First-principles data

## thorianite (thorium(IV) oxide)
HSE06+BSE results
remark: doubtful
binding energy of the lowest direct exciton: 0.529 eV
refractive index at 589 nm with excitons: 2.184
experimental value: refractive index = 2.17 (at 589 nm)